Ag2InGaO4 (space group P-3m1) by Boltzmann equation in r2SCAN -> share of the lattice thermal conductivity that is tunnelling between modes at 300 K by the Boltzmann equation in r2SCAN 2.24 %, ratio of the best direction's lattice thermal conductivity to the worst's at 300 K by the Boltzmann equation in r2SCAN 1.58, lattice thermal conductivity in its worst direction at 300 K by the Boltzmann equation in r2SCAN 11.18 W/(m K), mean width of the phonons, as a share of their frequency, at 300 K by the Boltzmann equation in r2SCAN 2.36 %, mean lattice thermal conductivity at 300 K by the Boltzmann equation in r2SCAN 13.34 W/(m K)
CdBe3S4 (space group R3m) by Boltzmann equation in r2SCAN -> share of the lattice thermal conductivity that is tunnelling between modes at 300 K by the Boltzmann equation in r2SCAN 1.24 %, ratio of the best direction's lattice thermal conductivity to the worst's at 300 K by the Boltzmann equation in r2SCAN 2.39, lattice thermal conductivity in its worst direction at 300 K by the Boltzmann equation in r2SCAN 8.47 W/(m K), mean width of the phonons, as a share of their frequency, at 300 K by the Boltzmann equation in r2SCAN 1.10 %, mean lattice thermal conductivity in r2SCAN at 300 K 16.3 W/(m K)
orthorhombic antiperovskite Sr3SiO by Boltzmann equation in r2SCAN -> share of the lattice thermal conductivity that is tunnelling between modes at 300 K by the Boltzmann equation in r2SCAN 12.62 %, ratio of the best direction's lattice thermal conductivity to the worst's at 300 K by the Boltzmann equation in r2SCAN 1.06, lattice thermal conductivity in its worst direction at 300 K by the Boltzmann equation in r2SCAN 2.59 W/(m K), mean width of the phonons, as a share of their frequency, at 300 K by the Boltzmann equation in r2SCAN 2.93 %, mean lattice thermal conductivity in r2SCAN at 300 K 2.67 W/(m K)
cubic AlLiSi (space group F-43m, no. 216) by Boltzmann equation in r2SCAN -> share of the lattice thermal conductivity that is tunnelling between modes at 300 K by the Boltzmann equation in r2SCAN 1.00 %, ratio of the best direction's lattice thermal conductivity to the worst's at 300 K by the Boltzmann equation in r2SCAN 1.00, lattice thermal conductivity in its worst direction at 300 K by the Boltzmann equation in r2SCAN 20.45 W/(m K), mean width of the phonons, as a share of their frequency, at 300 K by the Boltzmann equation in r2SCAN 0.70 %, mean lattice thermal conductivity in r2SCAN at 300 K 20.45 W/(m K)
Be2TeS (space group I-42d) by Boltzmann equation in r2SCAN -> share of the lattice thermal conductivity that is tunnelling between modes at 300 K by the Boltzmann equation in r2SCAN 0.47 %, ratio of the lattice thermal conductivity in r2SCAN at 300 K in the best direction to that in the worst 1.12, lattice thermal conductivity in r2SCAN at 300 K in the worst direction 30.81 W/(m K), mean width of the phonons, as a share of their frequency, in r2SCAN at 300 K 0.4 %, mean lattice thermal conductivity at 300 K by the Boltzmann equation in r2SCAN 32.08 W/(m K)
rhombohedral InSc3S6 (space group R3, no. 146) by Boltzmann equation in r2SCAN -> share of the lattice thermal conductivity that is tunnelling between modes at 300 K by the Boltzmann equation in r2SCAN 10.02 %, ratio of the best direction's lattice thermal conductivity to the worst's at 300 K by the Boltzmann equation in r2SCAN 1.14, lattice thermal conductivity in its worst direction at 300 K by the Boltzmann equation in r2SCAN 2.75 W/(m K), mean width of the phonons, as a share of their frequency, at 300 K by the Boltzmann equation in r2SCAN 2.32 %, mean lattice thermal conductivity at 300 K by the Boltzmann equation in r2SCAN 2.88 W/(m K)
spinel CdLu2Se4 by Boltzmann equation in r2SCAN+rVV10 -> share of the lattice thermal conductivity that is tunnelling between modes at 300 K by the Boltzmann equation in r2SCAN 4.74 %, ratio of the best direction's lattice thermal conductivity to the worst's at 300 K by the Boltzmann equation in r2SCAN 1.00, lattice thermal conductivity in its worst direction at 300 K by the Boltzmann equation in r2SCAN 3.86 W/(m K), mean width of the phonons, as a share of their frequency, at 300 K by the Boltzmann equation in r2SCAN 1.67 %, mean lattice thermal conductivity at 300 K by the Boltzmann equation in r2SCAN 3.86 W/(m K)
tetragonal SnGaCuSe4 (space group I-4, no. 82) by Boltzmann equation in r2SCAN -> share of the lattice thermal conductivity that is tunnelling between modes at 300 K by the Boltzmann equation in r2SCAN 1.05 %, ratio of the best direction's lattice thermal conductivity to the worst's at 300 K by the Boltzmann equation in r2SCAN 1.23, lattice thermal conductivity in its worst direction at 300 K by the Boltzmann equation in r2SCAN 4.96 W/(m K), mean width of the phonons, as a share of their frequency, at 300 K by the Boltzmann equation in r2SCAN 1.36 %, mean lattice thermal conductivity at 300 K by the Boltzmann equation in r2SCAN 5.34 W/(m K)